With r²SCAN, we obtain for the (001) surface of Ta3Al (space group Cmcm) (7.0 Å film) a surface energy γ of 2.5 J/m².
With EAM (force field), we obtain for the (10-10) surface of Ti3Mo3Al2 (space group R32) (6.1 Å film) a surface energy γ of 1.4 J/m².
Calculations on the RuY₂F₂ (100) surface (space group #139) (film thickness 12.2 Å) with PET-MAD-S 1.6 (machine-learned potential) yield a surface energy γ of 1.2 J/m².
With GGA-PBEsol, we obtain for the Mo₃Ti₄ (010) surface (space group #8) (film thickness 7.9 Å) a surface energy γ of 2.6 J/m².
In experiments on Pd (fcc, Fm-3m), the mean surface energy is 2.1 J/m². With rVV10, we obtain for the Pd (0001) surface (space group #166) (film thickness 13.6 Å) (remark: doubtful: it includes the strain energy of another functional's geometry) a surface energy γ of 1.5 J/m².
With SevenNet-0 (machine-learned potential), we obtain for the AlGa₂InO₆ (100) surface (space group #15) (film thickness 9.3 Å) a surface energy γ of 0.9 J/m².
With HSE06, we obtain for the VGeSb (100) surface (space group #129) (film thickness 9.0 Å) (remark: doubtful: it includes the strain energy of another functional's geometry) a surface energy γ of 1.1 J/m².
With GGA-PBEsol, we obtain for the Zn₄Pd₅Sc (101) surface (space group #123) (film thickness 9.3 Å) a surface energy γ of 1.7 J/m².